CaTe3O8 [P42/m] by DD-r²SCANH with spin-orbit coupling -> excess of the least direct gap over the band gap by DD-r2SCANH 0.05 eV
monoclinic C10N2SeF6 [P2_1, no. 4] by DD-r²SCANH with spin-orbit coupling -> excess of the least direct gap over the band gap by DD-r2SCANH 0.32 eV